First-principles data

According to LDA, tetragonal Mn₅Fe₄Rh (space group P4/mmm) has a computed band gap of 0.00 eV.

At the GGA-PBEsol level, monoclinic CoNi₂Ag₃Al₆ (space group Pm) shows an atomic volume of 13.7 Å3/atom.